Calculated properties

crystal, system, theory, remark, result
SiCl3N(CH3)2* fragmentation step giving N(CH3)2* + SiCl3* on a NiSi(111) slab with an Ni/Si mixed termination, -, optB88-vdW//rev-vdW-DF2, not checked against measurements, "reaction energy E_rxn, non-interacting separate adsorbates -1.10 eV"
MoH* + H* → Mo* + H2* on Mo(110), -, r2SCAN+rVV10//rev-vdW-DF2, this method puts whole depositions too far uphill, "reaction energy E_rxn, non-interacting separate adsorbates 0.96 eV"
a-SiO2 with a surface OH coverage of 4.1 per nm², "reaction O-[C4H12NSi]* + MoCp2H2 → O-MoH(C5H5)2* + [C4H12NSi]H (MoCp2H2 = bis(cyclopentadienyl)dihydridomolybdenum) at a full inhibitor layer of bis(dimethylamino)dimethylsilane (bound by SiMe2(NMe2)2 + H* → SiC4H12N* + C2H7N; 2.1 per nm²), 1.45 nm² cell", optB88-vdW//r2SCAN+rVV10, not checked against measurements; one patch of a glass that a learned potential made; the slab has a lower form, "ΔE, separated reactants → adsorbed products 0.54 eV; ΔE, separated reactants → separated products 1.25 eV"
bare Ru(0001) surface, "reaction tBuCOOH → O2CtBu* + H* (by O-H scission; tBuCOOH = pivalic acid), 1.01 nm² cell", rev-vdW-DF2//r2SCAN+rVV10, not checked against measurements, "reaction energy with the products still adsorbed and the surface annealed, referenced to the separated reactants -2.06 eV"